Simulation summary

Q: What does r2SCAN give for the 99Ru Mössbauer parameters of Ga4Ir5Ru (space group P4/mmm)?
A: The isomer shift against Ru metal (Ru) is -0.23 mm/s, the quadrupole coupling (Ru) is -0.43 mm/s, the field gradient Vzz (Ru) is -5.55 ×10²¹ V/m² and the field gradient's asymmetry (Ru) is 0.00.

Q: What does r2SCAN + SOC give for InGa2AlS6 (space group C2/c)?
A: The valence spin splitting is 0.00 meV, the valence spin splitting coefficient α is 0.00 eV Å, the conduction spin splitting is 0.00 meV and the conduction spin splitting coefficient α is 0.00 eV Å.

Q: What does r2SCAN give for C2HfZr2 (space group C2/c)?
A: The elastic constant (C46) is 9.1 GPa.

Q: What does r2SCAN+rVV10 give for HfTe6Cl6 (space group Pbcm)?
A: The hole mass (along c) is 0.88 m_e, the hole mass (along a) is 4.6 m_e and the hole mass (along b) is 21 m_e.

Q: What does r2SCAN+rVV10 give for LaMn4Se8 (space group R-3m)?
A: The states at the Fermi level per eV per atom of its element (La 5d) is 0.19, the states at the Fermi level per eV per atom of its element (La 4f) is 0.10, the states at the Fermi level per eV per atom of its element (Mn 3d) is 0.48 and the states at the Fermi level per eV per atom of its element (Se 4p) is 0.54.

Task: estimate the r2SCAN+rVV10 result for C16H14 (space group C2/c).
Answer: electron effective mass 1.10 m_e

Task: estimate the r2SCAN result for AuCu4Zn (space group P6/mmm).
Answer: volume 12.9 Å³/atom

Q: What does r2SCAN give for Cu6RhF12 (space group R-3) (remark: metallic, and in good metals electrons carry most of the heat)?
A: The bulk over shear modulus is 3.60, the longitudinal sound speed is 4.54 km/s, the transverse sound speed is 2.04 km/s, the mean sound speed is 2.30 km/s, the Debye temperature is 302 K and the minimum lattice thermal conductivity is 0.93 W/(m K).

Task: estimate the r2SCAN result for YScGe (space group P-62m).
Answer: mean Bader charge (Y) 1.41 e, mean Bader charge (Sc) 1.18 e and mean Bader charge (Ge) -2.59 e

Q: What does r2SCAN give for MgCu2-type Fe2Yb?
A: The absorption of a small sphere in water (400 to 700 nm) is 17 μm²/μm³ and the absorption of a small sphere in water (700 to 1350 nm) is 4.8 μm²/μm³.

Q: What does r2SCAN give for ScTiSb (space group I4/mmm)?
A: The bulk modulus is 85 GPa.

Task: estimate the r2SCAN+rVV10 result for Ba2AgSb (space group Fm-3m).
Answer: mean Bader basin volume (Ba) 29.0 Å³, mean Bader basin volume (Ag) 35.4 Å³ and mean Bader basin volume (Sb) 47.5 Å³

Q: What does r2SCAN give for AmAu3Pd2 (space group P6/mmm)?
A: The magnetic moment is 0.00 μB/atom.

Task: estimate the r2SCAN result for BMg8Rh4 (space group Fd-3m).
Answer: plasma frequency 3.64 eV, rms Fermi velocity 4.61 ×10⁵ m/s and resistivity times mean free path 18.7 ×10⁻¹⁶ Ω m²

Task: estimate the r2SCAN result for Ac2AgO6Sb (space group C2/m).
Answer: electron mass (along b) 0.33 m_e, electron mass (at 20° from [101]) 0.38 m_e and electron mass (at 14° from [10−1]) 0.41 m_e

Task: estimate the HSE06 result for SnSe (tin selenide) (space group P21/m).
Answer: calculated band gap 0.59 eV
Experimentally, SnSe (α, Pnma) has a band gap of 0.86 eV.

Q: What does r2SCAN give for MnP-type iron monophosphide?
A: The resistivity times mean free path along worst axis is 146 ×10⁻¹⁶ Ω m².

Task: estimate the r2SCAN result for CsCl-type LuHg (space group Pm-3m).
Answer: calculated band gap with spin-orbit coupling 0.00 eV

Task: estimate the r2SCAN+rVV10 result for RbLiTiCl6 (space group P312).
Answer: mean Bader basin volume (Rb) 28.4 Å³, mean Bader basin volume (Li) 3.5 Å³, mean Bader basin volume (Ti) 8.2 Å³ and mean Bader basin volume (Cl) 31.7 Å³

Q: What does r2SCAN give for Pd6Au2Zn (space group C2/m)?
A: The mean Bader basin volume (Pd) is 15.4 Å³, the mean Bader basin volume (Au) is 17.2 Å³ and the mean Bader basin volume (Zn) is 11.2 Å³.

Task: estimate the r2SCAN+rVV10 result for La4Sb3 (space group I-43d).
Answer: electrons per atom (filled shells, La 5d) 2.2, band centre from the Fermi level (filled shells, La 5d) -2.05 eV, electrons per atom (filled shells, La 4f) 0.1, band centre from the Fermi level (filled shells, La 4f) -1.72 eV, electrons per atom (filled shells, Sb 5s) 1.5 and band centre from the Fermi level (filled shells, Sb 5s) -9.27 eV

Q: What does r2SCAN give for Ag4Mg9Y11 (space group Cmmm)?
A: The states at the Fermi level is 0.90 per eV per atom.

Task: estimate the r2SCAN result for AgIr2Mg8 (space group C2/m).
Answer: volume 18.3 Å³/atom

Q: What does r2SCAN give for RhAu2Zn2 (space group Cmmm)?
A: The reflectance (450 nm) is 50 %, the reflectance (550 nm) is 59 %, the reflectance (633 nm) is 66 % and the reflectance (650 nm) is 67 %.